- boron nitride in F4̄3m, native N interstitial, charge +1, spin 1, about D2d symmetry, nucleus: B with 4 N at 1.53 to 1.58 Å, 2.51 Å from the atom with the most spin, mean of 4 alike: PBEsol on HSE06 geometries isotropic component of the boron-11 hyperfine interaction 1.15 MHz, axial part b of the boron-11 hyperfine tensor (where A∥ = a + 2b) 0.83 MHz, e²qQ/h for ¹¹B -0.41 MHz, N↑ − N↓ in the atom's Voronoi cell 0.000 electrons
- 4H-silicon carbide in P6₃mc, C-site B, 4H polytype, charge +1, spin 1, on the quasi-cubic site of C, about Cs symmetry, nucleus: B with 4 Si at 1.93 to 2.01 Å, part of the defect and with the most spin: PBEsol on HSE06 geometries (remark: the ground state is unsure) isotropic component of the boron-11 hyperfine interaction 6.53 MHz, axial part b of the boron-11 hyperfine tensor (where A∥ = a + 2b) -7.20 MHz, e²qQ/h for ¹¹B -1.33 MHz, N↑ − N↓ in the atom's Voronoi cell 0.411 electrons
- alpha-quartz silica, B–N complex (B_Si–N_O), charge -1, spin 1/2, about C1 symmetry, nucleus: B with 3 O at 1.47 Å and 1 N at 1.53 Å, part of the defect, 1.53 Å from the atom with the most spin: PBEsol on HSE06 geometries isotropic component of the boron-11 hyperfine interaction -19.1 MHz, axial part b of the boron-11 hyperfine tensor (where A∥ = a + 2b) 2.77 MHz, e²qQ/h for ¹¹B -0.64 MHz, N↑ − N↓ in the atom's Voronoi cell -0.003 electrons
- c-silicon, Al–B complex (Al_Si–B_Si), charge -1, spin 1/2, about C3v symmetry, nucleus: B with 3 Si at 2.04 Å and 1 Al at 2.28 Å, part of the defect and with the most spin: DD-PBE0 on HSE06 geometries (remark: probably depends on the cell's size) isotropic component of the boron-11 hyperfine interaction 11.7 MHz, axial part b of the boron-11 hyperfine tensor (where A∥ = a + 2b) 11.5 MHz, e²qQ/h for ¹¹B 0.64 MHz, N↑ − N↓ in the atom's Voronoi cell 0.185 electrons